alpha′-Ag3In in Pm-3m / DFT-LDA (remark: doubtful) / electronic density of states near the Fermi level (within about 0.2 eV): 0.298 states/eV per atom
Mg<sub>3</sub>Sb in Pm-3m, #221 / DFT-LDA / electronic density of states near the Fermi level (within about 0.2 eV): 0.391 states/eV per atom / Hill shear modulus: 19.59 GPa / isotropic Young's modulus in the Voigt–Reuss–Hill (VRH) scheme: 51.65 GPa / C11: 68.16 GPa / C12: 37.05 GPa / C44: 22.85 GPa
PdCoSi<sub>2</sub> in P2<sub>1</sub>, #4, uniaxial [100] strain of -1.2% / PW91 / electronic density of states near the Fermi level (within about 0.2 eV): 0.421 states/eV per atom
HfSiSe in P4/nmm, #129, using the HfSiTe cell parameters / GGA-PBE / electronic density of states near the Fermi level (within about 0.2 eV): 0.159 states/eV per atom
Cu<sub>2</sub>Au in I4/mmm, #139, uniaxial [110] strain of +1% / DFT-LDA / electronic density of states near the Fermi level (within about 0.2 eV): 0.296 states/eV per atom / avg. Fermi velocity v<sub>F</sub>: 10.37 10⁵ m/s
Al<sub>2</sub>Sc<sub>6</sub>CN in Fm-3m, #225 / r²SCAN / electronic density of states near the Fermi level (within about 0.2 eV): 0.308 states/eV per atom
WGe2 in I4/mmm, +1.5% uniaxial strain along [001], other dimensions held / PBE+SOC / electronic density of states near the Fermi level (within about 0.2 eV): 0.303 states/eV per atom / avg. Fermi velocity v<sub>F</sub>: 4.599 10⁵ m/s
GaBNSb in P3m1, #156 / DFT-LDA / electronic density of states near the Fermi level (within about 0.2 eV): 0.132 states/eV per atom